Computed values

crystal & functional & remark & distance to the nearest N atom (at the easiest hop's saddle) [Å] & height above the clean surface's outermost atom (at the easiest hop's saddle) [Å] & Bader charge (at the easiest hop's saddle) [e] & magnitude of its Hirshfeld spin moment (at the easiest hop's saddle) [μB] \\
\hline
single Re adatom on uncoated AlN(10-10) & r²SCAN+rVV10 & functionals disagree on its spin & 1.84 & 1.73 & -0.32 & 2.64 \\